* Cs₄AgAuP₂ (No. 12): r²SCAN+rVV10 average electron effective mass 0.38 mₑ
* Li₄MnPdO₆ (No. 5): r²SCAN + spin-orbit coupling magnetocrystalline anisotropy K 0.039 MJ/m³, MCA energy 0.025 meV per magnetic atom, magnetic polarization J (spin only) 0.34 T
* Li₅TlO₄ (No. 137): r²SCAN ΔE(VB1–VB2) 0.00 eV
* BaSrSb (No. 216): r²SCAN+rVV10 free-carrier plasma energy without interband screening 2.74 eV, lowest-energy plasmon 0.88 eV, interband absorption onset energy 1.04 eV, width of the transparency window above the plasmon 0.16 eV, solar absorptance αs (opaque) 71 %, visible light transmission (VLT) through a 10 nm film 67 %